First-principles data

In experiments on SrRuO3 (perovskite, Pnma), the ordered moment is 1.4 μB (for Ru, neutron diffraction). With HSE, we obtain for cubic SrRuO3 (space group Pm-3m) a largest spin moment on one atom of 1.128 μB.